Computed values

When the (10-10) face of CaMgAl [P-62m] (13.5 Å film) is calculated with r2SCAN, the surface energy is 0.95 J/m2.
When the (110) face of Sc2RuCo [Fm-3m] (8.8 Å film) is calculated with PET-OMat-S (machine-learned potential), the surface energy is 1.72 J/m2.
When the (010) surface of SrAu2SiSe4 [I222] (11.6 Å film) is calculated with PET-OMat-S (machine-learned potential), the surface energy is 0.28 J/m2.
We ran PBEsol on the (100) face of Cu2MnSiS4 [I-42m] (13.2 Å film) and found that its surface energy is 0.96 J/m2.
When the (010) surface of IrTe5 [C2/m] (6.1 Å film) is calculated with PBEsol, the surface energy is 0.53 J/m2.
When the (110) face of Sc4AgZn [P4/mmm] (6.9 Å film) is calculated with PBEsol, the surface energy is 1.20 J/m2.
We ran GAM on the (110) surface of TaSe4 [P4/mcc] (16.7 Å film) (remark: doubtful: it includes the strain energy of another functional's geometry) and found that its surface energy is -0.12 J/m2.
We ran LDA on the (110) face of Sc2RuSn [P4/mmm] (6.8 Å film) (remark: doubtful: it includes the strain energy of another functional's geometry) and found that its surface energy is 1.64 J/m2.